Computed values

| Crystal | Space group | Theory | Result |
|---|---|---|---|
| cubic Y₄ZnS₃ | Pm3̄m, No. 221 | DFT (r2SCAN) | formation energy per atom -1.8 eV/atom |
| monoclinic NiAu₂GeO₄ | P2/m, No. 10 | r2SCAN+U | mean atomic volume 12 A^3/atom |
| tetragonal NbV₃O₁₀ | P4, No. 75 | r2SCAN+U with the gap of HSE06, with independent particles | optical constant k of the film at 248 nm 1.41; thin-film refractive index (n) at λ = 248 nm 2.91 |
| Ba3BiN6 | Pm-3 | DFT (r2SCAN) | density ρ 3.74 g/cm³; signed distance to the hull of all other phases (positive above) 195 meV/atom; cohesion energy 4.15 eV/atom; N(EF) 0.60 per eV per atom |